Calculated properties

Within r2SCAN + one-dimensional multiphonon theory with HSE06 coupling, the magnesium–boron complex (MgSi–BSi) in 4H-silicon carbide (Si(k) and Si(k) sites, total magnetization 1 μ_B (q = -2) and 0 μ_B (q = -3), metastable structure at q = -3) (remark: the pair isn't bound at some charges; such values missed their lab check badly, and real capture can be far faster) is found to have a direct nonradiative multiphonon electron capture cross section at T = 300 K, initial charge state -2 of 3.7e-20 cm².

Ruthenium at the zinc position (RuZn) in wurtzite zinc oxide (spin magnetic moments of 4 and 5 μB in charge states +2 and +1, respectively, metastable in charge state +2) was studied in r2SCAN + one-dimensional multiphonon theory with HSE06 coupling (remark: one vibration describes it poorly; from an extrapolated curve; other routes probably dominate; such values missed their lab check badly, and real capture can be far faster), where its direct nonradiative multiphonon electron capture cross section at T = 300 K, initial charge state +2 equals 2.4e-17 cm².

Within DD-r2SCAN + one-dimensional multiphonon theory with HSE06 coupling, the vacancy–molybdenum complex (VIn–MoIn) in bixbyite indium oxide (In sites with 6 O ligands, mean bond length 2.19 Å, and 6 O ligands, mean bond length 2.19 Å, net spin moment 1 μB when the charge is +3 and 0 μB when it is +2) (remark: one charge is never the lowest (negative U); from an extrapolated curve; other routes probably dominate; such values missed their lab check badly, and real capture can be far faster) is found to have a direct nonradiative multiphonon electron capture cross section at T = 300 K, initial charge state +3 of 3.6e-15 cm².

The lithium–magnesium complex (Liᵢ–Mg_Si) in α-quartz silica in P3₂21, #154 (total magnetization (μB): 1 for q = 0, 0 for q = -1) was studied in HISS + one-dimensional multiphonon theory with HSE06 coupling (remark: the carrier changes its orbital on the way; from an extrapolated curve; other routes probably dominate; such values missed their lab check badly, and real capture can be far faster), where its hole capture cross-section σp at 300 K via direct multiphonon emission, defect charge q = -1 before capture equals 2.8e-15 cm².

Within HISS + one-dimensional multiphonon theory with HSE06 coupling, Bi on Si's site next to interstitial N in diamond cubic Si in Fd-3m (net spin 0 μB at charge +2 and 1 μB at charge +1) (remark: such values missed their lab check badly, and real capture can be far faster) is found to have a hole capture cross-section σp at 300 K via direct multiphonon emission, defect charge q = +1 before capture of 1e-16 cm².

Lithium at the magnesium position (LiMg) in rocksalt magnesium oxide (total magnetization (μB): 1 for q = 0, 0 for q = -1) was studied in DD-r2SCAN + one-dimensional multiphonon theory with HSE06 coupling (remark: from an extrapolated curve; near or past the s-wave limit, so it only shows fast capture; such values missed their lab check badly, and real capture can be far faster), where its hole capture cross-section σp at 300 K via direct multiphonon emission, defect charge q = -1 before capture equals 8.5e-13 cm².

The vacancy–beryllium complex (VN–BeAl) in wurtzite aluminum nitride in P6₃mc, #186 (total magnetization (μB): 1 for q = +1, 0 for q = 0) was studied in r2SCAN + one-dimensional multiphonon theory with HSE06 coupling (remark: other routes probably dominate; such values missed their lab check badly, and real capture can be far faster), where its direct nonradiative multiphonon electron capture cross section at T = 300 K, initial charge state +1 equals 3.6e-24 cm².

Zinc at the aluminum position (ZnAl) in alpha-alumina (total magnetization (μB): 1 for q = 0, 0 for q = -1) was studied in r2SCAN + one-dimensional multiphonon theory with HSE06 coupling (remark: from an extrapolated curve; near or past the s-wave limit, so it only shows fast capture; such values missed their lab check badly, and real capture can be far faster), where its hole capture cross-section σp at 300 K via direct multiphonon emission, defect charge q = -1 before capture equals 3e-13 cm².